According to GGA-PBE, Pd_Ni in V₃Co₂NiSi₃ [P3m1, trigonal] (1 in 4) has an electronic DOS in a window of about ±0.4 eV centered on the Fermi energy of 0.539 states/eV per atom, a near-EF spin polarization of 15.15 %, a net μ_spin per cell of 3.499 Bohr magnetons and a largest on-site spin moment of 0.529 Bohr magnetons.

According to GGA-PBEsol, Teᵢ× in GeSb₂Te₄ [R3̄m, rhombohedral] (28-atom cell) has an electronic DOS in a window of about ±0.4 eV centered on the Fermi energy of 0.477 states/eV per atom.

According to GFN1-xTB (tight binding), V_S× in NbWS₂Se₂ [P6̄m2, hexagonal] (24-atom cell) (remark: doubtful: the average over energy may be far from the value at the Fermi level itself, and can even change the other way) has an electronic DOS in a window of about ±0.4 eV centered on the Fermi energy of 0.658 states/eV per atom.

At the LAK level, Ta₃HfNbC₅ [Cm, monoclinic] shows an electronic DOS in a window of about ±0.4 eV centered on the Fermi energy of 0.564 states/eV per atom.